| Compound | Symmetry | System | Functional | Result | experiment |
|---|---|---|---|---|---|
| RbCeHgO<sub>3</sub> | P-1 | - | r2SCAN meta-GGA | ρ<sub>calc</sub> 6.62 g cm⁻³; decomposition energy (negative if stable) 75 meV atom⁻¹; E<sub>coh</sub> 4.55 eV atom⁻¹ | - |
| ThCr2Si2 | I4/mmm | - | r2SCAN meta-GGA | ρ<sub>calc</sub> 7.25 g cm⁻³; decomposition energy (negative if stable) -167 meV atom⁻¹; E<sub>coh</sub> 5.02 eV atom⁻¹; density of states at the Fermi energy 0.33 per eV per atom | density = 7.53 g/cm³ (ThCr2Si2 type, X-ray density, X-ray diffraction) |
| BiCoGaO<sub>6</sub> | P321 | - | r2SCAN+U+rVV10 | ρ<sub>calc</sub> 7.62 g cm⁻³ | - |
| half-Heusler TiPdSb | - | - | r2SCAN meta-GGA | ρ<sub>calc</sub> 7.60 g cm⁻³; decomposition energy (negative if stable) 82 meV atom⁻¹; E<sub>coh</sub> 4.34 eV atom⁻¹; density of states at the Fermi energy 0.74 per eV per atom | - |
| GeV<sub>3</sub>OS<sub>4</sub> | Amm2 | - | r2SCAN+rVV10 | ρ<sub>calc</sub> 4.46 g cm⁻³; decomposition energy (negative if stable) 249 meV atom⁻¹; E<sub>coh</sub> 4.89 eV atom⁻¹; density of states at the Fermi energy 0.32 per eV per atom | - |
| ZnGeC | P1 | nonmagnetic calculation | r2SCAN meta-GGA | ρ<sub>calc</sub> 4.94 g cm⁻³; E<sub>coh</sub> 4.24 eV atom⁻¹; density of states at the Fermi energy 0.15 per eV per atom | - |
| KV<sub>6</sub>Se<sub>8</sub> | P1 | - | r2SCAN+rVV10 | ρ<sub>calc</sub> 5.37 g cm⁻³; decomposition energy (negative if stable) -2 meV atom⁻¹; E<sub>coh</sub> 4.57 eV atom⁻¹ | - |
| InThMo<sub>2</sub>N<sub>5</sub> | P3 | - | r2SCAN meta-GGA | ρ<sub>calc</sub> 8.35 g cm⁻³; decomposition energy (negative if stable) 126 meV atom⁻¹; E<sub>coh</sub> 5.58 eV atom⁻¹; density of states at the Fermi energy 0.16 per eV per atom | - |
| RbKAgO(NO<sub>3</sub>) | Pca2<sub>1</sub> | - | r2SCAN meta-GGA | ρ<sub>calc</sub> 3.60 g cm⁻³; decomposition energy (negative if stable) 64 meV atom⁻¹; E<sub>coh</sub> 3.49 eV atom⁻¹ | - |
| Y<sub>2</sub>Fe<sub>3</sub>Si<sub>4</sub> | Ibam | - | r2SCAN meta-GGA | ρ<sub>calc</sub> 5.22 g cm⁻³; E<sub>coh</sub> 5.01 eV atom⁻¹; density of states at the Fermi energy 0.399 per eV per atom | - |
| Sn2Nb2O5 | Pma2 | - | r2SCAN+rVV10 | ρ<sub>calc</sub> 6.62 g cm⁻³; decomposition energy (negative if stable) 214 meV atom⁻¹; E<sub>coh</sub> 5.92 eV atom⁻¹; density of states at the Fermi energy 0.05 per eV per atom | - |
| ScAl4Bi4 | P1 | - | r2SCAN+rVV10 | ρ<sub>calc</sub> 7.20 g cm⁻³; decomposition energy (negative if stable) 78 meV atom⁻¹; E<sub>coh</sub> 3.40 eV atom⁻¹; density of states at the Fermi energy 0.29 per eV per atom | - |
| Fe2In3GaO9 | Cmcm | - | r2SCAN+U+rVV10 | ρ<sub>calc</sub> 6.38 g cm⁻³; decomposition energy (negative if stable) 10 meV atom⁻¹ | - |
| Mo<sub>3</sub>O<sub>5</sub> | C2/c | - | r2SCAN+U | ρ<sub>calc</sub> 6.47 g cm⁻³; decomposition energy (negative if stable) 43 meV atom⁻¹; density of states at the Fermi energy 0.04 per eV per atom | - |
| iridium dioxide (IrO<sub>2</sub>) | Pnma | - | r2SCAN meta-GGA | ρ<sub>calc</sub> 10.84 g cm⁻³; E<sub>coh</sub> 5.08 eV atom⁻¹; density of states at the Fermi energy 0.551 per eV per atom | IrO2 (tetragonal, P42/mnm): density = 11.66 g/cm³, cohesive energy = 4.6736 eV per atom (0 K) |
| LuMgTiH<sub>7</sub> | C222<sub>1</sub> | - | r2SCAN+rVV10 | ρ<sub>calc</sub> 5.20 g cm⁻³; decomposition energy (negative if stable) 199 meV atom⁻¹; E<sub>coh</sub> 3.11 eV atom⁻¹; density of states at the Fermi energy 0.04 per eV per atom | - |
| NdRh₂Ge₂ | I4/mmm | - | r2SCAN meta-GGA | ρ<sub>calc</sub> 9.10 g cm⁻³; decomposition energy (negative if stable) -64 meV atom⁻¹; density of states at the Fermi energy 0.54 per eV per atom | - |
| FeIr | Pm-3m | - | r2SCAN meta-GGA | ρ<sub>calc</sub> 15.41 g cm⁻³; decomposition energy (negative if stable) -56 meV atom⁻¹; E<sub>coh</sub> 6.09 eV atom⁻¹; density of states at the Fermi energy 0.24 per eV per atom | - |
| MnCo<sub>2</sub>Ir | P4/mmm | - | r2SCAN meta-GGA | ρ<sub>calc</sub> 11.91 g cm⁻³; decomposition energy (negative if stable) 142 meV atom⁻¹; E<sub>coh</sub> 5.04 eV atom⁻¹; density of states at the Fermi energy 0.53 per eV per atom | - |
| ZnFeAl<sub>2</sub>Te<sub>6</sub> | P2 | - | r2SCAN+rVV10 | ρ<sub>calc</sub> 5.40 g cm⁻³; decomposition energy (negative if stable) 48 meV atom⁻¹; density of states at the Fermi energy 0.14 per eV per atom | - |
| Cu<sub>3</sub>Sn<sub>2</sub>O<sub>5</sub> | P1 | - | r2SCAN+rVV10 | ρ<sub>calc</sub> 7.33 g cm⁻³; decomposition energy (negative if stable) 54 meV atom⁻¹; E<sub>coh</sub> 4.64 eV atom⁻¹; density of states at the Fermi energy 0.09 per eV per atom | - |
| Sn<sub>3</sub>Te<sub>2</sub>S<sub>10</sub> | P-1 | - | r2SCAN+rVV10 | ρ<sub>calc</sub> 4.30 g cm⁻³; E<sub>coh</sub> 3.35 eV atom⁻¹ | - |
| BaFeSi<sub>4</sub>O<sub>10</sub> | P2<sub>1</sub>2<sub>1</sub>2 | - | r2SCAN+U | ρ<sub>calc</sub> 3.41 g cm⁻³; decomposition energy (negative if stable) -1 meV atom⁻¹ | BaFeSi4O10 (gillespite, P4/ncc): density = 3.33 g/cm³ |
| PZT 25/75 (Pb<sub>4</sub>ZrTi<sub>3</sub>O<sub>12</sub>) | I4mm | - | r2SCAN+rVV10 | ρ<sub>calc</sub> 7.98 g cm⁻³; decomposition energy (negative if stable) 15 meV atom⁻¹; E<sub>coh</sub> 6.00 eV atom⁻¹ | - |